Within HSE06, a near-interface H interstitial at Al2O3 on GaN(0001) (a-Al2O3 on N-face GaN(000-1), interface 2, 4.6 Å into the a-Al2O3, 1 O neighbours for q = +1, 1 Al for q = -1) (remark: one site in one model; a metastable level; this method missed its lab check; includes rebonding) is found to have a vertical CTL from q = 0 to q = -1 with respect to the GaN VBM of 3.26 eV, a Franck-Condon shift in the final state of the 0 → -1 charge transition of 2.13 eV and a mass-weighted distortion ΔQ (0/-1) of 4.0 amu^½ Å.

Within HSE06, an N vacancy near the interface of Si3N4 on the polar faces of GaN (4.0 Å into the amorphous Si3N4 from interface 2, the N face, (000-1), of GaN against Si3N4, at a site bonded to 3 Si) (remark: one site in one model; a metastable level; the defect moves or rebonds away from this site; this method missed its lab check; includes rebonding) is found to have a vertical CTL from q = 0 to q = -1 with respect to the GaN VBM of 4.10 eV, a Franck-Condon shift in the final state of the 0 → -1 charge transition of 1.50 eV, a vertical CTL from q = -1 to q = 0 with respect to the GaN VBM of 0.98 eV, a Franck-Condon shift in the final state of the -1 → 0 charge transition of 1.62 eV and a mass-weighted distortion ΔQ (0/-1) of 8.1 amu^½ Å.

N vacancy close to the GaN(1-100)/SiO2 interface (1.8 Å deep in GaN, measured from interface 2, 4-fold coordinated by Ga) was studied in HSE06 (remark: one site in one model; one charge is only metastable; not converged with the cell's size; this method missed its lab check; includes rebonding), where its vertical CTL from q = -2 to q = -1 with respect to the GaN VBM equals 3.55 eV, its Franck-Condon shift in the final state of the -2 → -1 charge transition equals 1.25 eV and its mass-weighted distortion ΔQ (-1/-2) equals 9.2 amu^½ Å.

an N vacancy near the interface of Al0.25Ga0.75N strained in-plane to the GaN(0001) lattice (1.0 Å into Al0.25Ga0.75N from interface 1, Ga-face GaN (0001) / Al0.25Ga0.75N, 4-fold Ga coordination) was studied in HSE06 (remark: one site in one model; this method missed its lab check), where its vertical CTL from q = +1 to q = 0 with respect to the GaN VBM equals 3.76 eV, its Franck-Condon shift in the final state of the +1 → 0 charge transition equals 0.62 eV, its vertical CTL from q = 0 to q = +1 with respect to the GaN VBM equals 2.31 eV, its Franck-Condon shift in the final state of the 0 → +1 charge transition equals 0.83 eV and its mass-weighted distortion ΔQ (+1/0) equals 3.2 amu^½ Å.

Within HSE06, an N vacancy near the interface of Al0.5Ga0.5N strained in-plane to the GaN(0001) lattice (1.0 Å inside Al0.5Ga0.5N, measured from interface 1 with the Ga-polar (0001) face of GaN, bonded to 1 Al and 3 Ga) (remark: one site in one model; a metastable level; this method missed its lab check) is found to have a vertical CTL from q = +2 to q = +1 with respect to the GaN VBM of 1.41 eV, a Franck-Condon shift in the final state of the +2 → +1 charge transition of 0.98 eV and a mass-weighted distortion ΔQ (+2/+1) of 3.6 amu^½ Å.